SrGa2Te4 [Cccm] was studied in r2SCAN+rVV10, where its enthalpy of formation equals -0.88 eV atom⁻¹.
the (10-10) hexagonal YGaO3 surface [#185] was studied in DFT (r2SCAN), where its surface energy per unit area equals 1.10 J/m2.
Co2P3O10 [P-1] was studied in r2SCAN+U+rVV10, where its net magnetization equals 0.00 μB per atom.
Within DFT (r2SCAN), MgTi2O4 spinel [#227] (nonmagnetic calculation) is found to have a mean atomic volume of 10.8 Å³ per atom.